| crystal | space group | system | functional | remark | surface energy γ [J/m²] |
|---|---|---|---|---|---|
| La5PtZn4 | P4/mmm | (110)-oriented surface, 10.5 Å film | r²SCAN | - | 0.8 |
| IrAu8 | I4/mmm | (110) surface, 18.2 Å film | HSE | doubtful: it includes the strain energy of another functional's geometry | 1.0 |
| perovskite SrIrO3 | Pnma | (001)-oriented surface, 11.0 Å film | r²SCAN | - | 1.2 |
| Sc5ZrAu4 | P4/mmm | (110)-oriented surface, 4.7 Å film | HISS | doubtful: it includes the strain energy of another functional's geometry | 1.2 |
| Co2PdNi4 | R-3m | (11-20)-oriented surface, 6.3 Å film | EAM (force field) | - | 1.9 |
| Mg2Zn3S4Se | I-4m2 | (100)-oriented surface, 5.8 Å film | GGA-PBEsol | - | 0.6 |
| SrBiO2Br | P2_1/m | (010)-oriented surface, 6.4 Å film | HSE12 | doubtful: it includes the strain energy of another functional's geometry | 0.5 |
| BaRu2O8 | C2/m | (110) surface, 9.4 Å film | MACE-MPA-0 (machine-learned potential) | - | 0.0 |
| Y6In3O2 | I4/mmm | (101) surface, 4.6 Å film | HSE | doubtful: it includes the strain energy of another functional's geometry | 1.0 |
| Fe2Pt3 | Fdd2 | (010)-oriented surface, 9.7 Å film | SevenNet-l3i5 (machine-learned potential) | doubtful: the cells may differ in a second way, such as a distortion that only some of them made, so their differences needn't come from the stated change | 2.0 |
| Ti2MoGe2Si4 | C222 | (001)-oriented surface, 19.6 Å film | r2SCAN+SOC | - | 2.1 |
| Ag2SbS3 | Imm2 | (010)-oriented surface, 11.8 Å film | r2SCAN+SOC | doubtful: the cells may differ in a second way, such as a distortion that only some of them made, so their differences needn't come from the stated change | 0.3 |
| NbCo2Cu | Fm-3m | (110) surface, 6.1 Å film | GGA-PBEsol | - | 2.6 |
| InGa3N3As | Cm | (010) surface, 7.0 Å film | r²SCAN | - | 0.5 |
| Ag2GeTe3 | Cc | (010) surface, 6.7 Å film | HSE | - | 0.3 |
| MgSc2Fe | P4/mmm | (110) surface, 11.0 Å film | HSEsol | doubtful: it includes the strain energy of another functional's geometry | 1.8 |